Computed values

Crystal, Symmetry, Case, Theory, Remark, Result, experiment
YCo4Ga, F-43m, -, DFT (r2SCAN), -, lowest ω_opt(Γ) (< 0 if imaginary) 104.2 cm^-1, -
monoclinic Zn₃Sn₂SiP₆, C2, -, DFT (r2SCAN), -, average nearest-neighbor distance at the 4-coordinate Sn site 2.523 Å, -
rhombohedral Y₂OSeF₂, R3̄m, -, GW (G₀W₀@r2SCAN), -, calculated lowest direct bandgap 4.388 eV, -
tetragonal Ti₃RuPd₄, P4/mmm, -, OFR2, -, density of states within about 0.2 eV of the Fermi energy 0.523 states/eV per atom, -
CrSnS2, R-3m, -, DFT (r2SCAN), not the ground state; without LO-TO splitting, highest Γ-point phonon frequency 341 cm^-1, -
rhombohedral Ba₂AuAs, R3̄m, -, hybrid DFT (HSE06), doubtful: it includes the strain energy of another functional's geometry, relative energy E_rel (reference: Fm3̄m structure) 27.38 meV atom⁻¹, -
monoclinic PbCd₃TeSSe₂, Cm, -, DFT (r2SCAN), without LO-TO splitting, highest Γ-point phonon frequency 259 cm^-1, -
cubic PdZn, P2₁3, -, DFT (PBEsol), -, room-temperature resistivity 16 μΩ-cm, -
orthorhombic Sc₂S₂Te, Immm, "(100) plane strained biaxially by +4.5%, remaining dimensions unchanged", hybrid DFT (HSE06), -, calculated lowest direct bandgap 2.188 eV, -
orthorhombic SrCa₂SSe₂, Immm, -, DFT (PBEsol), -, bulk modulus K 52 GPa, -
rhombohedral In₅PAsSb₃, R3m, -, DFT (r2SCAN), -, density of states within about 0.2 eV of the Fermi energy 0.037 states/eV per atom, -
stannite Cu2ZnGeS4, I-42m, "+2.4% uniaxial strain along [001], other dimensions held", HLE17, -, calculated band gap 1.1 eV, "unstrained Cu2ZnGeS4 (stannite, I-42m): band gap 2.25 eV (300 K, direct)"
tetragonal SrMg₂In₂, I4/mmm, -, HISS, -, V/N 29 A^3/atom, -
trigonal InGa₂P₃, P3m1, -, DFT (PBEsol), -, V/N 22 A^3/atom, -
monoclinic Li₂MgHfSe₄, P2/m, -, r2SCAN+rVV10, doubtful: it includes the strain energy of another functional's geometry, formation energy per atom -1.5 eV/atom, -
monoclinic YInGe₂O₇, C2, -, r2SCAN+D3(BJ), -, static dielectric constant κ 10, -
rhombohedral CdHgSTe, R3m, -, DFT (r2SCAN), -, lowest ω_opt(Γ) (< 0 if imaginary) 14.66 cm^-1, -
hexagonal titanium disulphide, P6₃mc, under biaxial strain of +0.8% in the (0001) plane, r2SCAN+D3(BJ), -, lattice constant a 3.431 Å; length of lattice vector c 11.56 Å; calculated density 3.154 g cm⁻³; average nearest-neighbour interatomic distance 2.421 Å; shortest S nearest-neighbour distance 2.420 Å; longest S–neighbour distance in the first coordination sphere 2.424 Å, unstrained TiS2 (P-3m1): density 3.21 g/cm³ (polycrystal)
cubic Cs₂RbAlF₆, Fm3̄m, -, hybrid DFT (HSE06), -, calculated lowest direct bandgap 9.016 eV, -
rhombohedral Sc₂YAl₂N₅, R3m, -, hybrid DFT (HSE06), -, calculated lowest direct bandgap 2.195 eV; direction-averaged hole mass m_h (harmonic mean) 0.418 mₑ; Voigt–Reuss–Hill shear modulus 143.3 GPa; aggregate Young's modulus Y (VRH) 353.2 GPa; elastic stiffness c11 417.9 GPa; elastic stiffness c12 138.6 GPa, -
orthorhombic trifluoroarsine, Pna2₁, at p = 1.5 GPa, rVV10, -, lowest ω_opt(Γ) (< 0 if imaginary) 40.50 cm^-1, -
trigonal Ga₅AlP₃Sb₃, P3m1, -, PET-MAD-S 1.6 (machine-learned potential), -, formation energy per atom -0.3 eV/atom, -
tetragonal LiNaSO₄, I4̄, -, DFT (r2SCAN), -, calculated density 2.222 g cm⁻³; average nearest-neighbour interatomic distance 1.669 Å; lattice constant a 5.073 Å; length of lattice vector c 7.317 Å; average nearest-neighbor distance at the 4-coordinate Na site 2.322 Å, "LiNaSO4 (hexagonal, P31c): density 2.54 g/cm³"
hexagonal TaAu₂, P6₃/mmc, -, DFT (PBEsol), -, V/N 17 A^3/atom, -